Calculated properties

Task: estimate the r²SCAN+rVV10 result for Co_3/ML-WS2 (ML = monolayer) (most favorable adsorption geometry found, cluster unreacted with the surface) (remark: this method missed its lab check; rests on an intact structure that is metastable against reacting with the surface; the reference is hcp Co, though this method puts fcc lower).
Answer: E_form per atom (vs. bulk metal) 2.33 eV

Q: What does GGA-PBEsol give for a 2-atom Ru cluster on α-cristobalite SiO2(101) with 4.9 F per nm² (lowest form found, unreacted with the surface) (remark: the same calculation in r2SCAN+rVV10 missed its lab check; rests on an intact structure that is metastable against reacting with the surface)?
A: The E_form per atom (vs. bulk metal) is 5.46 eV and the E_b/n relative to isolated gas-phase atoms (positive = bound) is 2.31 eV.

Q: What does GGA-PBEsol give for a cluster of 3 copper atoms on the (100) face of silicon (2×1 reconstruction), with one OH and one H coadsorbed on every dimer and all OH lined up on one side of the row (most favorable adsorption geometry found, cluster unreacted with the surface) (remark: the same calculation in r2SCAN+rVV10 missed its lab check; an atom lies within the surface; rests on an intact structure that is metastable against reacting with the surface; the flat form isn't level)?
A: The E_form per atom (vs. bulk metal) is 1.22 eV and the E_b/n relative to isolated gas-phase atoms (positive = bound) is 2.85 eV.

Q: What does rev-vdW-DF2 give for a 2-atom Ni cluster on the bare m-HfO2(-111) surface (most favorable adsorption geometry found, cluster unreacted with the surface) (remark: the same calculation in r2SCAN+rVV10 missed its lab check)?
A: The E_form per atom (vs. bulk metal) is 2.02 eV.

Task: estimate the r²SCAN+rVV10 result for a 5-atom Pd cluster on monolayer h-BN (lowest form found, unreacted with the surface) (remark: this method missed its lab check; a much lower form may have been missed; this method wrongly makes the bulk metal magnetic).
Answer: E_form per atom (vs. bulk metal) 2.02 eV

Q: What does RPBE give for Ir_3/IrO2(110) (clean surface) (most favorable adsorption geometry found, cluster unreacted with the surface) (remark: the same calculation in r2SCAN+rVV10 missed its lab check; the thin slab distorts)?
A: The E_form per atom (vs. bulk metal) is 1.93 eV and the E_b/n relative to isolated gas-phase atoms (positive = bound) is 4.59 eV.

Task: estimate the RPBE result for a 2-atom Cu cluster on TiN(111), with a full layer of O in the places of the next N, and H on one O in three (most favorable adsorption geometry found, cluster unreacted with the surface) (remark: the same calculation in r2SCAN+rVV10 missed its lab check; an idealized termination).
Answer: E_form per atom (vs. bulk metal) 1.66 eV and E_b/n relative to isolated gas-phase atoms (positive = bound) 1.38 eV

Q: What does GGA-PBEsol give for Ta_2/AlN(10-10) (clean surface) (most favorable adsorption geometry found, cluster unreacted with the surface) (remark: the same calculation in r2SCAN+rVV10 missed its lab check; rests on an intact structure that is metastable against reacting with the surface)?
A: The E_form per atom (vs. bulk metal) is 3.06 eV and the E_b/n relative to isolated gas-phase atoms (positive = bound) is 5.87 eV.

Q: What does GGA-PBEsol give for a 5-atom Mo cluster on Ti(0001) (lowest form found, unreacted with the surface) (remark: the same calculation in r2SCAN+rVV10 missed its lab check; the program warned about an electronic state; the slab's magnetism may be an artefact)?
A: The E_form per atom (vs. bulk metal) is 0.90 eV and the E_b/n relative to isolated gas-phase atoms (positive = bound) is 6.22 eV.

Q: What does GGA-PBEsol give for a 2-atom Mo cluster on bare Si0.5Ge0.5(100), with buckled dimers (p(2×2)) (most favorable adsorption geometry found, cluster unreacted with the surface) (remark: the same calculation in r2SCAN+rVV10 missed its lab check; an atom lies within the surface; rests on an intact structure that is metastable against reacting with the surface)?
A: The E_form per atom (vs. bulk metal) is 1.71 eV and the E_b/n relative to isolated gas-phase atoms (positive = bound) is 5.41 eV.

Q: What does GGA-PBEsol give for Ni_6 cluster adsorbed on a freestanding MoS2 monolayer with a top-side S vacancy concentration of 1/16 (most favorable adsorption geometry found, cluster unreacted with the surface) (remark: the same calculation in r2SCAN+rVV10 missed its lab check; the flat form isn't level)?
A: The E_form per atom (vs. bulk metal) is 1.02 eV and the E_b/n relative to isolated gas-phase atoms (positive = bound) is 4.44 eV.

Q: What does r²SCAN+rVV10 give for Rh6/Pt(111) (most favorable adsorption geometry found, cluster unreacted with the surface) (remark: this method missed its lab check; the program warned about an electronic state; its magnetic state differs between methods)?
A: The E_form per atom (vs. bulk metal) is 0.88 eV, the E_b/n relative to isolated gas-phase atoms (positive = bound) is 4.90 eV, the fragmentation energy into adsorbed clusters of 4 and 2 atoms is 1.25 eV and the fragmentation energy into adsorbed clusters of 3 and 3 atoms is 1.13 eV.

Task: estimate the r²SCAN+rVV10 result for Pd_2/ML-WSe2 (ML = monolayer) (most favorable adsorption geometry found, cluster unreacted with the surface) (remark: this method missed its lab check; this method wrongly makes the bulk metal magnetic).
Answer: E_form per atom (vs. bulk metal) 2.12 eV